Calculated properties

DFT-r2SCAN predicts that a La_Al center in cubic Ga3AlP4 (space group P-43m) (ordered alloy) has a nearest-neighbour La–P distance, charge state +1 of 2.72 Å and an off-center distance of the La dopant, charge state +1 of 0.58 Å.